DFT results

Calculations on Ca4H6BrCl [C2/m] with DFT-PBEsol (remark: doubtful: it relaxed to a cell whose proportions differ from the given one's by over 8%) yield a compression modulus of 47 GPa. When Te (P3121) is measured, the bulk modulus is 24 GPa. With DFT-PBEsol, we obtain for Te [C2] a compression modulus of 37 GPa. With DFT-HSE06, we obtain for LaZn3Al [I4mm] a compression modulus of 70 GPa. With DFT-PBEsol, we obtain for HfMoCN [P-6] a compression modulus of 261 GPa. Calculations on the cadmium mercury beryllium telluride CdHg2BeTe4 [I-4] with DFT-PBEsol yield a compression modulus of 46 GPa. With DFT-PBEsol, we obtain for La3GaC [Pm-3m] a compression modulus of 60 GPa. With DFT-PBEsol, we obtain for Ba3La [P4/mmm] a compression modulus of 12 GPa. Calculations on SnCdSeTe [P63mc] with rVV10 yield a compression modulus of 23 GPa. Calculations on the rubidium lithium hafnium fluoride RbLiHfF6 [P312] with PET-MAD-S 1.6 (machine-learned potential) yield a compression modulus of 29 GPa. Calculations on the tantalum niobium carbide TaNb2C3 [P-6m2] with DFT-PBEsol yield a compression modulus of 295 GPa. Calculations on the strontium yttrium silicide SrY3Si4 [Cm] with PET-OMAD-S (machine-learned potential) yield a compression modulus of 77 GPa. With SevenNet-l3i5 (machine-learned potential), we obtain for the potassium copper fluoride KCuF2 [R-3m] a compression modulus of 22 GPa. With DFT-PBEsol, we obtain for Ga7PSb6 [I-4m2] a compression modulus of 54 GPa. Calculations on CsBiSTe [R3m] with DFT-PBEsol yield a compression modulus of 33 GPa. With PET-OMAD-S (machine-learned potential), we obtain for Ga2Al2B3P7 [I-4m2] a compression modulus of 109 GPa. Calculations on MgScHf [P3m1] with HSE12 yield a compression modulus of 63 GPa. Calculations on LaCu4In intermetallic [F-43m] with vdW-DF3-opt1 yield a compression modulus of 106 GPa. Calculations on the magnesium arsenide MgAs4 [P21/c] with PET-MAD-S 1.6+D3(BJ) (machine-learned potential) yield a compression modulus of 44 GPa. Calculations on LaAl2LuO6 [P3m1] with MACE-MPA-0 (machine-learned potential) (remark: doubtful: the cell is unstable against strain in DFT) yield a compression modulus of 77 GPa. With DFT-PBEsol, we obtain for BaSr2Mg intermetallic [P4mm] a compression modulus of 14 GPa. With PET-OMat-S (machine-learned potential), we obtain for Rh3PtGa2 intermetallic [P-3m1] a compression modulus of 193 GPa. Calculations on the magnesium zinc selenide Mg3Zn2Se5 [C2/m] with MACE-MPA-0 (machine-learned potential) yield a compression modulus of 65 GPa. Calculations on Ca3PtO4 [I4/mmm] with DFT-PBEsol yield a compression modulus of 118 GPa. With DFT-HSE06, we obtain for TiZrIn intermetallic [P63/mmc] a compression modulus of 111 GPa. With rVV10, we obtain for the molybdenum zirconium tin selenide MoZrSnSe6 [R3] a compression modulus of 31 GPa. With MACE-MPA-0 (machine-learned potential), we obtain for KCdClBr2 [P21/m] (remark: doubtful: it relaxed to a cell whose proportions differ from the given one's by over 8%) a compression modulus of 9 GPa. Calculations on Cd3Ga3Sb3Se2S [Cm] with DFT-PBEsol (remark: doubtful: it relaxed to a cell whose proportions differ from the given one's by over 8%) yield a compression modulus of 53 GPa. With PET-OMat-S (machine-learned potential), we obtain for ZrVRu2 intermetallic [P4/mmm] a compression modulus of 197 GPa. With DFT-PBEsol, we obtain for PdWP2 [P63/mmc] a compression modulus of 200 GPa. With DFT-PBEsol, we obtain for MgNiZn intermetallic [Imma] a compression modulus of 107 GPa. Calculations on RhCu intermetallic [Pm-3m] with MACE-MPA-0 (machine-learned potential) yield a compression modulus of 161 GPa. With SevenNet-l3i5 (machine-learned potential), we obtain for TiCuIn [P63/mmc] a compression modulus of 114 GPa.